With DFT (r2SCAN), we obtain for the (001) surface plane of LuFe2Si2 in No. 139 (terminated by half a plane of Lu over Si) a displacement of surface lutetium atoms away from the middle of the slab of -0.30 Å. With DFT (r2SCAN), we obtain for the (100) surface plane of TaPd in No. 129 (terminated by TaPd over TaPd) a displacement of surface tantalum atoms away from the middle of the slab of -0.19 Å and a displacement of surface palladium atoms away from the middle of the slab of 0.00 Å. Calculations on the (011) surface plane of K2CuNbS4 in No. 70 (terminated by K over S) with r2SCAN+rVV10 yield a displacement of surface potassium atoms away from the middle of the slab of -0.24 Å. With r2SCAN+U, we obtain for the (101) surface plane of La2MoO5 in No. 87 (terminated by O over La) a displacement of surface oxygen atoms away from the middle of the slab of 0.25 Å.